At the HSE06 hybrid DFT level, eta-Ti₃N₂ (under an applied pressure of 10 GPa) (remark: without LO-TO splitting) shows a top zone-centre optical mode of 607 cm⁻¹.
According to PET-MAD-S 1.6 (machine-learned potential), Ga₆AsSb₅ (Pmm2) (remark: without LO-TO splitting) has a top zone-centre optical mode of 246 cm⁻¹.
At the GFN1-xTB (tight binding) level, Si₃Ge₂Sn (I4̄m2) (remark: without LO-TO splitting) shows a top zone-centre optical mode of 418 cm⁻¹.
At the r2SCAN meta-GGA level, Sn2Pb3Se6 (C2) (on the lattice of Sn2Ge3Se6) (remark: without LO-TO splitting) shows a top zone-centre optical mode of 195 cm⁻¹.
According to DFT (PBEsol), CaCoPH (R-3m) (remark: without LO-TO splitting) has a top zone-centre optical mode of 1624 cm⁻¹.
At the DFT (PBEsol) level, CsKSbF₆ (P3m1) (remark: without LO-TO splitting) shows a top zone-centre optical mode of 486 cm⁻¹.
According to HSE06 hybrid DFT, PdPbF6 (R-3) (+1% biaxial strain in the (0001) plane) (remark: doubtful: it relaxed to a cell whose proportions differ from the given one's by over 8%; without LO-TO splitting) has a top zone-centre optical mode of 576 cm⁻¹.
According to MACE-MPA-0 (machine-learned potential), FePtNi (I4mm) (remark: without LO-TO splitting) has a top zone-centre optical mode of 246 cm⁻¹.